gaseous MoOClI, name: chloroiodooxomolybdenum by CCSD(T)//ωB97X-D3(BJ) (remark: not checked against measurements) => IE_v 8.93 eV, adiabatic ionization energy 8.83 eV, EA_ad 2.26 eV
regular Si-O bond near the interface of orthorhombic Hf0.5Zr0.5O2(100) on amorphous SiO2, 0.6 Å into the amorphous SiO2 from interface 1, total charge 0, reaction: among the atoms of Si-O + H2O, a step that breaks Hf-O, Hf-O and O-H and forms Hf-O and O-H by r²SCAN+rVV10 (remark: one path at one site in one model; not checked against measurements) => initial-state energy relative to the isolated neutral site and gas-phase H₂O -1.26 eV, final-state energy relative to the isolated neutral site and gas-phase H₂O 0.23 eV
hydrolytic Si–N scission by liquid H2O in a Si(NH₂)₂F-NH₂ cluster representing silicon nitride, 3 further explicit waters, in pure water, associative path by ωB97M-V/C-PCM//B3LYP-D4 (remark: this method missed its lab check; the change with temperature is unreliable; ωB97M-V's Si-N barriers are far below those from measured etch rates) => log10 of the Eyring rate constant per bond (s⁻¹) in pure water at 80 °C 0.6, log10 of the Eyring rate constant per bond (s⁻¹) in pure water at 160 °C 0.9
LaPtSi2 (Cmcm), r2SCAN structure, axes c < a < b by r²SCAN+SOC + Boltzmann transport with a constant mean free path (remark: the same calculation in r2SCAN missed its lab check; so anisotropic that a polycrystal's value can lie far from the mean) => apparent charge-carrier density from the modulus of the mean Hall constant at 295 K 2.31 ×10²² cm⁻³, Hall mobility per nm of mean free path at 295 K 1.46 cm² V⁻¹ s⁻¹